Simulation summary

compound & system & theory & remark & ¹⁷O quadrupolar coupling constant C_Q [MHz] \\
\hline
a-InGaZnO₄ (low density, 5.24 g/cc) & O atom (bonded to 2 In and 2 Zn; 3.76 Å from the defect) at an O vacancy (charge +2; the missing O was bonded to 2 In and 1 Zn; nearest metals In at 2.0 Å, In at 2.1 Å, Zn at 2.3 Å, Ga at 3.1 Å and Zn at 3.2 Å) & HSE06 on r2SCAN geometries & such values missed their lab check; a learned potential made the glass; includes a lasting rearrangement of the glass & -2.34 \\